Calculations on SiGe7 (space group P-43m) with Tersoff (force field) yield an alloy formation energy referenced to the Fd-3m phases of germanium and silicon of 3.595 meV/atom.